According to DFT-r2SCAN, Ag-site Li in GaAgMgCa (F-43m) (1 of 8 replaced) has a unit cell dimension a of 6.979 angstrom, an average distance from the dopant site to its 8 nearest neighbors of 3.056 angstrom and a relative change in volume per atom of 0.306 %.
At the r2SCAN+D3(BJ) level, ordered Hf$_{0.5}$Zr$_{0.25}$Ti$_{0.25}$Se$_2$ (P1) shows a unit cell dimension a of 3.714 angstrom, a b-axis lattice constant of 6.432 angstrom and a unit-cell parameter c of 12.84 angstrom.
At the DFT-r2SCAN level, Sr substituting for La (site 2 of 3) in La2O3 (R-3) (1 in 12) shows a unit cell dimension a of 6.265 angstrom, a unit-cell parameter c of 16.71 angstrom, an average distance from the dopant site to its 6 nearest neighbors of 2.531 angstrom and a relative change in volume per atom of 0.685 %.
At the DFT-r2SCAN level, SnGe4Si9 (R3m) shows a unit cell dimension a of 3.942 angstrom and a unit-cell parameter c of 67.87 angstrom.
At the DFT-r2SCAN level, Mg-site Co in akimotoite (magnesium metasilicate) (R-3) (1 of 8 replaced) shows a unit cell dimension a of 4.731 angstrom, a unit-cell parameter c of 13.59 angstrom, an average distance from the dopant site to its 6 nearest neighbors of 2.104 angstrom and a relative change in volume per atom of 0.255 %.
At the DFT-r2SCAN level, Ge4SeTe3 (Cm) shows a unit cell dimension a of 12.02 angstrom, a b-axis lattice constant of 8.234 angstrom and a unit-cell parameter c of 4.373 angstrom.
At the DFT-r2SCAN level, MgTiPd (P4/nmm) shows a unit cell dimension a of 3.160 angstrom and a unit-cell parameter c of 10.07 angstrom.
At the DFT-HSE06 level, lacroixite (AlFNaO4P) shows a unit cell dimension a of 6.441 angstrom, a b-axis lattice constant of 8.230 angstrom and a unit-cell parameter c of 6.914 angstrom.